Calculated properties

r²SCAN gives RuSr2GeO6 (space group I4/m) a density of states within about 0.2 eV of the Fermi energy of 0.300 states/eV per atom, a spin polarisation near the Fermi level of -99.87 % and a largest local spin magnetic moment μ_spin of 1.098 Bohr magnetons.
PBEsol gives AlGa2N2As (space group P3m1) (+1.2% uniaxial strain parallel to [11-20]) a density of states within about 0.2 eV of the Fermi energy of 0.161 states/eV per atom, an E_strained − E_unstrained of 1.012 meV atom⁻¹ and a stress along the uniaxial loading direction (positive for tension) of 1.271 GPa.
PBEsol predicts that PtRu3 (space group Pm-3m) has a density of states within about 0.2 eV of the Fermi energy of 0.998 states/eV per atom, an avg. Fermi velocity vF of 5.884 10⁵ m/s, a G_VRH of 208.9 GPa, a VRH-averaged elastic modulus E of 519.1 GPa, an elastic constant C11 of 542.9 GPa and an elastic constant C44 of 254.9 GPa.
PBE predicts that Si2CGe (space group R3m) (+1% uniaxial strain parallel to [0001]) has a density of states within about 0.2 eV of the Fermi energy of 0.231 states/eV per atom.
AM05 gives Zn5V4 (space group I4/mmm) ((001)-plane biaxial strain: +1.6%, cell clamped out of plane) a density of states within about 0.2 eV of the Fermi energy of 0.696 states/eV per atom.
PBE predicts that In4CN3 (space group Pm-3m) has a density of states within about 0.2 eV of the Fermi energy of 0.327 states/eV per atom.
r²SCAN predicts that TaMo3CN (space group Cm) has a density of states within about 0.2 eV of the Fermi energy of 0.518 states/eV per atom.
PBE predicts that Pd2BaPAs (space group P4mm) has a density of states within about 0.2 eV of the Fermi energy of 0.314 states/eV per atom, a G_VRH of 27.64 GPa, a VRH-averaged elastic modulus E of 71.61 GPa, an elastic constant C11 of 128.5 GPa, an elastic constant C12 of 27.74 GPa and an elastic constant C13 of 37.07 GPa.
r²SCAN gives AlLa6Sb (space group P4/mmm) a density of states within about 0.2 eV of the Fermi energy of 1.348 states/eV per atom.
r²SCAN gives InVC2 (space group P3m1) (-1% uniaxial strain along [0001]) (remark: doubtful) a density of states within about 0.2 eV of the Fermi energy of 0.275 states/eV per atom.
SCAN predicts that rock-salt InAs ((111) plane strained biaxially by +1.6%) has a density of states within about 0.2 eV of the Fermi energy of 0.531 states/eV per atom, an avg. Fermi velocity vF of 8.474 10⁵ m/s, an E_strained − E_unstrained of 3.708 meV atom⁻¹ and an average of the two in-plane principal stresses (tension taken as positive) of 1.664 GPa.
PBE predicts that ordered Si0.5Sn0.5 (space group Pm-3m) has a density of states within about 0.2 eV of the Fermi energy of 0.553 states/eV per atom, an avg. Fermi velocity vF of 13.13 10⁵ m/s and a structural energy difference relative to the R3m form of 307.2 meV atom⁻¹.
r²SCAN gives Sn2Mn3V3 (space group Pm) (under 7.5 GPa pressure) (remark: doubtful) a density of states within about 0.2 eV of the Fermi energy of 0.637 states/eV per atom, a spin polarisation near the Fermi level of 14.94 % and a largest local spin magnetic moment μ_spin of 2.549 Bohr magnetons.
r2SCAN+rVV10 predicts that MoGeSi (space group I4mm) has a density of states within about 0.2 eV of the Fermi energy of 0.093 states/eV per atom.
PBE predicts that PbSi4Ge5 (space group R3m) has a density of states within about 0.2 eV of the Fermi energy of 0.125 states/eV per atom.
PBEsol predicts that NbPSe (space group Immm) (+2% uniaxial strain along [010]) has a density of states within about 0.2 eV of the Fermi energy of 0.517 states/eV per atom, an E_strained − E_unstrained of 4.895 meV atom⁻¹ and a stress along the uniaxial loading direction (positive for tension) of 4.163 GPa.